HSE12s gives a (11-20)-oriented surface of C1 Ge1 V2 (space group R3m) (5.9 Å thick layer) an electronic DOS in a window of about ±0.2 eV centered on the Fermi energy of 0.397 states/eV per atom.
r²SCAN predicts that a (001)-oriented surface of Ba3 Ge4 In2 (space group C2/m) (17.4 Å thick layer) has an electronic DOS in a window of about ±0.2 eV centered on the Fermi energy of 0.168 states/eV per atom.
r²SCAN predicts that a (010)-oriented surface of Nb1 Sb4 V1 (space group Cm) (7.2 Å thick layer) has an electronic DOS in a window of about ±0.2 eV centered on the Fermi energy of 0.566 states/eV per atom.
r²SCAN gives the (101) surface of Ca5Pd4Au (space group P4/mmm) (13.7 Å film) an electronic DOS in a window of about ±0.2 eV centered on the Fermi energy of 0.439 states/eV per atom.